DFT results

* Pd2Cu7Al3 [Imm2]: HSE density of states within about 0.4 eV of the Fermi level 0.250 states/eV per atom
* Ti₆ZnBi [Pm-3, no. 200], In incorporated on the Bi sublattice (In_Bi), 1 in 4: AM05 density of states within about 0.4 eV of the Fermi level 1.404 states/eV per atom
* Ti₆PtSn [Pm-3, no. 200], Au incorporated on the Pt sublattice (Au_Pt), 1 in 4: HISS density of states within about 0.4 eV of the Fermi level 0.539 states/eV per atom
* Mo3Ir [Pm-3n]: r²SCAN+D3(BJ)-ATM density of states within about 0.4 eV of the Fermi level 1.000 states/eV per atom